{"formula": "MoBr4* dissociation to MoBr3* + Br* on I/Mo(110) with 5.3 I atoms/nm²", "case": "1.12 nm² cell", "xc": "r²SCAN+rVV10//rev-vdW-DF2", "remark": "the same calculation in rev-vdW-DF2 missed its lab check on clean surfaces' barriers; the barrier may be too high, as the path starts above the reactants' lowest state; the layer rearranges into a higher form than its reference, and a lower one may exist; the barrier may be too low, as DFT didn't follow the whole path", "transition-state energy relative to the gas-phase reactant [eV]": -1.75}
{"formula": "HCOOH(ads) → CHOH(ads) + O(ads) on Ru(0001) at a CO precoverage of 9.8 nm⁻²", "case": "1.02 nm² cell", "xc": "rev-vdW-DF2", "remark": "this method missed its lab check on clean surfaces' barriers; any barrier to entering the layer is left out", "transition-state energy relative to the gas-phase reactant [eV]": 0.25}